DFT results

* α-cristobalite SiO2(101) with a single-silanol surface concentration of 4.9 × 10¹⁴ cm⁻², reaction O-SnI3* + H2O → O-SnI2(OH)* + HI (co-reactant's ligand exchange; following O-H* + SnI4 → O-SnI3* + HI; the grafted Sn is bonded to one O of the surface), 1.63 nm² cell: r2SCAN+rVV10 E_HOMO (slab, vs. vacuum, before reaction) -7.17 eV, pre-reaction slab LUMO (vs. vacuum) -4.08 eV, highest occupied level of the slab relative to the vacuum level after the reaction and removal of any gaseous product -7.42 eV, lowest unoccupied eigenvalue of the final-state slab (E_vac = 0, any gas-phase product removed) -3.82 eV